First-principles data

[PBE] WTaS₂Se₂ (P6̄m2, no. 187): DOS near EF (about ±0.4 eV) = 0.364 states/eV per atom
[PBEsol] cobalt nickel silicide (CoNi₃Si₈) (Pmmm, no. 47), substitutional arsenic on the silicon site (next to 4 Ni), 1 in 16: DOS near EF (about ±0.4 eV) = 0.235 states/eV per atom
[r2SCAN] TaWS₃Se (P3m1, no. 156), substitutional phosphorus on the sulfur site (site 1 of 3), 16.7% P: DOS near EF (about ±0.4 eV) = 0.231 states/eV per atom
[PBE] vanadium nickel silicide (VNiSi) (F4̄3m, no. 216), substitutional iron on the nickel site, 25% Fe (remark: doubtful): DOS near EF (about ±0.4 eV) = 0.667 states/eV per atom, spin polarization near EF = 40.27 %
[r2SCAN] ordered Hf₀.₂Zr₀.₈N (R3̄m, no. 166): DOS near EF (about ±0.4 eV) = 0.314 states/eV per atom
[AM05] ordered Hf₀.₅Zr₀.₅NbO₄ (P422, no. 89) (remark: doubtful): DOS near EF (about ±0.4 eV) = 0.561 states/eV per atom
[PBE+rVV10L] TaPt₃S₂Se₆ (Pm, no. 6), neutral platinum vacancy defect (next to 2 S and 4 Se), 36-atom cell: DOS near EF (about ±0.4 eV) = 0.349 states/eV per atom
[PBE] B2 TiOs (Pm-3m), neutral Os vacancy, 32-atom cell: DOS near EF (about ±0.4 eV) = 0.298 states/eV per atom
[PBEsol] intermetallic Ti₂NbAl₃ (P3̄m1, no. 164): DOS near EF (about ±0.4 eV) = 0.682 states/eV per atom
[PBEsol] SnPbSi₄Ge₆ (C222, no. 21): DOS near EF (about ±0.4 eV) = 0.092 states/eV per atom
[r2SCAN] SnSb (P63/mmc): DOS near EF (about ±0.4 eV) = 0.413 states/eV per atom
[PBE] intermetallic Be₂AlNi₃ (P3̄m1, no. 164): DOS near EF (about ±0.4 eV) = 0.499 states/eV per atom, arithmetic mean of the Voigt and Reuss shear moduli = 49.05 GPa, Young's modulus E in the Hill approximation = 134.2 GPa, maximum zone-centre vibrational frequency of the computational cell = 425.3 cm⁻¹, intraband plasma frequency ωp (isotropic average) = 6.523 eV, in-plane Drude plasma frequency = 6.440 eV
[r2SCAN+SOC] ordered InSb₀.₂₅As₀.₇₅ (I4̄2m, no. 121): DOS near EF (about ±0.4 eV) = 0.400 states/eV per atom
[PBEsol] C15 CaAl₂ (Fd3̄m, no. 227): DOS near EF (about ±0.4 eV) = 0.523 states/eV per atom
[PBEsol] lanthanum cobalt copper silicide (LaCoCuSi₂) (I4̄m2, no. 119), substitutional manganese on the cobalt site, 1 in 5: DOS near EF (about ±0.4 eV) = 0.701 states/eV per atom, spin polarization near EF = -22.22 %, total magnetic moment per cell = 6.116 μ_B, highest spin moment of any atom = 2.998 μ_B
[PBE+D3(BJ)] vanadium tungsten niobium sulfide (VW₂NbS₈) (P3m1, no. 156): DOS near EF (about ±0.4 eV) = 0.305 states/eV per atom, spin polarization near EF = -13.06 %, highest spin moment of any atom = 0.778 μ_B
[r2SCAN] ordered Zr₀.₅Ti₀.₅Si₂ (C2/m, no. 12): DOS near EF (about ±0.4 eV) = 0.278 states/eV per atom
[rev-vdW-DF2] ordered W₀.₅Mo₀.₅N (P6₃/mmc, no. 194), substitutional tin on the molybdenum site, 25% Sn: DOS near EF (about ±0.4 eV) = 0.410 states/eV per atom
[PBEsol] Heusler LiAg₂In (Fm3̄m, no. 225), substitutional tin on the lithium site, 1 in 8: DOS near EF (about ±0.4 eV) = 0.278 states/eV per atom
[optB88-vdW] lithium manganese cobalt phosphide (Li₂MnCoP₂) (P4̄m2, no. 115), substitutional zinc on the cobalt site, 1 in 8: DOS near EF (about ±0.4 eV) = 0.502 states/eV per atom
[SCAN] ordered Sn₀.₂₅Si₁.₂₅Ge₀.₅C (Pm, no. 6): DOS near EF (about ±0.4 eV) = 0.181 states/eV per atom
[PBEsol] HfNb2 (P-3m1), Mn substituting for Hf, 25% Mn: DOS near EF (about ±0.4 eV) = 1.299 states/eV per atom
[PBEsol] Hf₄Al₂CN (P3̄m1, no. 164), neutral hafnium vacancy defect (next to 3 C), 32-atom cell: DOS near EF (about ±0.4 eV) = 0.463 states/eV per atom
[PBEsol] intermetallic CoAu₃ (Pm3̄m, no. 221) (remark: doubtful): DOS near EF (about ±0.4 eV) = 1.164 states/eV per atom